Computed values

1. BaV₃O₈ (P2₁/m), K(Ba) defect, site fraction 1/4: r²SCAN+rVV10 (remark: doubtful: it includes the strain energy of another functional's geometry) substitution energy 3.58 eV